Simulation summary

With r2SCAN on HSE06 geometries, we obtain for Au on Sn's site in rutile SnO2 in P42/mnm (charge -1, spin 1, about D2h symmetry, nucleus: Sn with 6 O at 2.02 to 2.07 Å, 3.72 Å from the atom with the most spin, mean of 4 alike) (remark: the ground state is unsure; the isotropic part lacks core polarization) an isotropic component of the tin-119 hyperfine tensor of -31.1 MHz and an A_dip(¹¹⁹Sn) (A∥ = A_iso + 2A_dip) of -2.76 MHz.